formula & symmetry & method & unit-cell parameter a [Å] & lattice constant c [Å] & crystallographic density D$_{x}$ [g/cm3] & mean nearest-neighbor separation [Å] \\
\hline
BaAl2ZrO6 & P4/mmm & GGA-PBEsol & 3.734 & 7.443 & 6.057 & 1.994 \\